zinc-blende SiGe (F-43m), Zn substituting for Si, 1 in 27 | HSE06 hybrid DFT | computed maximum gap around the Fermi energy: 0.541 eV | largest single-site spin moment (m_max): 0.136 μ_B; vs lab value: Si0.5Ge0.5 (alloy, amorphous): optical gap 1.45 eV (film, hydrogenated a-Si,Ge:H, about 50 at.% Ge, glow discharge, Tauc plot)